* Ta3Si4 (I4/mmm): HISS+SOC DOS near E<sub>F</sub> (about ±0.2 eV) 0.299 states/eV per atom
* SnCd4Se5 (I-4), +1% biaxial strain in the (001) plane: r²SCAN lowest zone-center optical phonon frequency (negative if imaginary) 36.67 cm⁻¹, mean clamped-ion dielectric constant 7.071, static refractive index n(0) averaged over directions 2.659
* trigonal indium gallium aluminum arsenide (In<sub>3</sub>GaAl<sub>2</sub>As<sub>6</sub>) (P3m1): GGA-PBEsol ΔE<sub>f</sub> -0.3 eV/atom
* rhombohedral tungsten telluride (WTe<sub>2</sub>) (R3m), (0001) plane strained biaxially by +3%, remaining dimensions unchanged: HSE calculated smallest valence-to-conduction band gap at the same k-point 1.127 eV
* tetragonal ZrRb<sub>2</sub>Cl<sub>4</sub>Br<sub>2</sub> (I4/m): GGA-PBEsol (remark: without LO-TO splitting) highest phonon wavenumber at q = 0 (without LO–TO splitting) 305 cm⁻¹
* Nb3As (Pm-3n): PET-OMat-S (machine-learned potential) ΔE<sub>f</sub> -0.3 eV/atom
* monoclinic strontium gallium oxide (SrGa<sub>4</sub>O<sub>7</sub>) (C2/c), +0.75% [010] uniaxial strain: r²SCAN d<sub>max</sub> from Ga to its first coordination shell 1.888 Å, average transverse strain -0.204 %
* rhombohedral ordered TiPdGe<sub>0.5</sub>Si<sub>0.5</sub> (R3m): r2SCAN+rVV10 ΔE<sub>f</sub> -0.7 eV/atom